Calculated properties

tetragonal NiRhAs [P4/nmm], r2SCAN structure
functional: r2SCAN + Boltzmann transport with a constant mean free path
remark: this method missed its lab check; the bands' parts of the mean Hall coefficient nearly cancel, so unequal scattering could change even its sign
ordinary RH (B ∥ a, B → 0, 295 K): -4.20 ×10⁻¹⁰ m³/C
ordinary weak-field Hall coefficient at 295 K with the field along the c axis (negative for electron-like carriers): 0.764 ×10⁻¹⁰ m³/C
295 K ordinary Hall coeff. (low field, avg. over directions, − for electrons, + for holes): -2.54 ×10⁻¹⁰ m³/C